DFT results

Q: What does LAK on r²SCAN geometries give for an O atom (neighbours Ga at 1.87 Å (which has 3 O), Zn at 1.93 Å (4 O), In at 2.19 Å (5 O), In at 2.63 Å (4 O); 2.85 Å from the defect) at an O vacancy (charge +1; the missing O was bonded to 2 In and 1 Ga; nearest metals Ga at 1.8 Å, In at 2.1 Å, Zn at 3.3 Å, In at 3.5 Å and In at 3.7 Å) in amorphous InGaZnO4 of low density (4.75 g/cm³) (remark: not checked against measurements; a learned potential made the glass; this form is never the stable one in HSE06)?
A: The isotropic ¹⁷O hyperfine constant a_iso is -95.0 MHz, the oxygen-17 principal hyperfine parameter A of smallest magnitude is -79.0 MHz, the ¹⁷O hyperfine principal value (intermediate in magnitude) is -80.0 MHz and the ¹⁷O hyperfine coupling Azz (largest-magnitude principal value) is -128 MHz.

Task: estimate the LAK on r²SCAN geometries result for an O atom (neighbours Ga at 1.85 Å (which has 4 O), Zn at 2.07 Å (5 O), In at 2.09 Å (5 O); 2.71 Å from the defect) at an O vacancy (charge +1; the missing O was bonded to 2 In, 1 Ga and 1 Zn; nearest metals In at 2.1 Å, Zn at 2.2 Å, In at 2.4 Å, Ga at 3.0 Å and Zn at 3.1 Å) in a-In–Ga–Zn–O with cation ratio In:Ga:Zn = 1:3:2 (remark: not checked against measurements; a learned potential made the glass; this form is never the stable one in HSE06).
Answer: isotropic ¹⁷O hyperfine constant a_iso -85.0 MHz, oxygen-17 principal hyperfine parameter A of smallest magnitude -76.0 MHz, ¹⁷O hyperfine principal value (intermediate in magnitude) -77.0 MHz and ¹⁷O hyperfine coupling Azz (largest-magnitude principal value) -101 MHz